Task: estimate the rVV10 result for Pb2BiNbO6 (R3, rhombohedral) (remark: without LO-TO splitting).
Answer: ω_max(Γ) 656 cm⁻¹

Q: What does HSE06 give for CaAl2SiSn (P3m1, trigonal) (cell parameters taken from SrAl2SiSn)?
A: The D(E) averaged from about 0.2 eV below to about 0.2 eV above EF is 0.129 states/eV per atom.

Q: What does PBEsol give for Ba2Sc2O5 (C2/m) (remark: doubtful)?
A: The harmonic mean of the directional hole effective masses is 1.946 mₑ.

Task: estimate the rVV10 result for BFCl2 (Cmcm, orthorhombic).
Answer: softest optical mode frequency at q = 0 (negative if unstable) 32.11 cm⁻¹

Task: estimate the WC result for ordered K1.5Rb0.5AuP (Pm, monoclinic).
Answer: heat of formation -0.50 eV per atom

Q: What does r²SCAN give for ZrAg2Au (I4/mmm, tetragonal)?
A: The Debye temperature from elastic constants is 232.8 K.

Task: estimate the PBEsol result for ZrScRh10 (C2/m, monoclinic) (uniaxial strain ε = -0.75% along [100]).
Answer: D(E) averaged from about 0.4 eV below to about 0.4 eV above EF 1.122 states/eV per atom, strain energy 0.544 meV per atom and uniaxial tensile stress (negative in compression) -1.734 GPa

Q: What does r²SCAN give for Cs4OBrI (I4mm, tetragonal)?
A: The heat of formation is -1.64 eV per atom.